Simulation summary

CuO2Br, (11-20) film, about 9 Å thick (on the ordered crystal's own axes), with Co for the outermost Cu by DFT-r2SCAN => mean density of states in a window of roughly ±0.2 eV centred on EF 0.446 states/eV per atom, spin polarization near the Fermi level -15.33 %, largest local spin magnetic moment μ_spin 2.070 μB
hexagonal Ge2IrLa3Sn3 (P-62m) by DFT-PBEsol => mean density of states in a window of roughly ±0.2 eV centred on EF 0.552 states/eV per atom
tetragonal BiYZr (P4/nmm), (100) slab, 10.8 Å film by DFT-r2SCAN => mean density of states in a window of roughly ±0.2 eV centred on EF 0.899 states/eV per atom
monoclinic C3Ta2Ti2 (C2/m), (001) slab, 5.2 Å film by rMS-RPBEl => mean density of states in a window of roughly ±0.2 eV centred on EF 0.698 states/eV per atom
Mg2HfZn3, (101) film, about 12 Å thick ({310} on the underlying cubic axes), with In for the outermost Mg by DFT-HSE06 => mean density of states in a window of roughly ±0.2 eV centred on EF 0.470 states/eV per atom
tetragonal In2Ir2Sr (I4/mmm), (100) slab, 4.5 Å film by DFT-PBEsol (remark: doubtful) => mean density of states in a window of roughly ±0.2 eV centred on EF 0.636 states/eV per atom
tetragonal Rh3Ti2 (I4/mmm) by DFT (LDA) => mean density of states in a window of roughly ±0.2 eV centred on EF 0.720 states/eV per atom
orthorhombic CrV (Imma), (110) slab, 5.8 Å film by DFT-r2SCAN => mean density of states in a window of roughly ±0.2 eV centred on EF 1.093 states/eV per atom